At the r²SCAN+rVV10 level, a monoclinic Nb$_2$Se(100)/cubic Ir(110) junction shows a work of separation of 3.67 J/m², a shortest distance across of 2.54 Å and a contact potential of -1.02 eV.

At the r²SCAN+rVV10 with HSE06 band edges level, TiO$_2$(101) (I4$_1$/amd) on top of trigonal SnSe$_2$(0001) shows a valence offset (film less substrate) of -1.95 eV and a conduction offset (film less substrate) of 0.373 eV.

According to r²SCAN+rVV10, a hexagonal Sr(10$\bar{1}$1)/cubic KZnF$_3$(100) junction has a shortest distance across of 2.46 Å and an interface dipole of 1.75 eV.

At the r²SCAN+rVV10 with HSE06 band edges level, a fcc Cu(111) contact to cubic Xe(111) (remark: this method failed a lab check: a barrier's change between two metals on one substrate) shows an electron barrier of 3.18 eV and a hole barrier of 3.79 eV.

According to r²SCAN+rVV10 with HSE06 band edges, hexagonal Si$_3$N$_4$(10$\bar{1}$0) on top of orthorhombic Sb$_2$S$_3$(100) has a valence offset (film less substrate) of -0.344 eV and a conduction offset (film less substrate) of 3.66 eV.

At the r²SCAN+rVV10 level, an orthorhombic MoO$_3$(100)/trigonal MgO$_2$H$_2$(0001) junction shows a work of separation of 0.313 J/m², a shortest distance across of 2.18 Å and an interface dipole of 2.53 eV.

According to HSE06 with spin–orbit coupling, the ZnCdTe (Zn content 18.75%)/CdTe heterojunction grown on CdTe(001) has an electron barrier from the first layer into the second of -0.0494 eV, a hole barrier from the first layer into the second of 0.0313 eV, a computed first layer's gap of 1.28 eV and a computed second layer's gap of 1.27 eV.

At the HSE06 with spin–orbit coupling level, the GaN/AlGaN (Al content 50%) heterojunction grown on GaN(0001) shows an electron barrier from the first layer into the second of 0.559 eV, a computed first layer's gap of 3.22 eV and a computed second layer's gap of 4.12 eV.

According to r²SCAN+rVV10, P21/m HfTe3(10-1) on Fm-3m CeO2(110) has a shortest distance across of 2.19 Å and an interface dipole of 1.25 eV.

According to r²SCAN+rVV10 with HSE06 band edges, P-3m1 MgBr2(0001) on P42/mnm SnO2(100) has a valence offset (film less substrate) of 1.17 eV and a conduction offset (film less substrate) of 3.78 eV.

According to r²SCAN+rVV10 with HSE06 band edges, I4/mcm Ba3SiO5(112) on Pca21 ZrO2(110), fit 2 has a valence offset (film less substrate) of 1.76 eV and a conduction offset (film less substrate) of 1.19 eV.

According to r2SCAN meta-GGA, Ho on CdS(0001) has an interface energy of -4.02 J/m².